Calculated properties

tetragonal RbGaHf2O6 (space group #123), at 7.5 gigapascals | HSE06@PBE | calculated bandgap: 3.4 eV